Crystal  Symmetry  Theory  Remark  Result
TaMn2  P63/mmc  DFT-PBE  doubtful  max. atomic spin moment m$_{s}$ 0.002 μB
TaNbS$_{5}$  I4mm  DFT-PBEsol  -  cell volume per atom 33.6 A^3/atom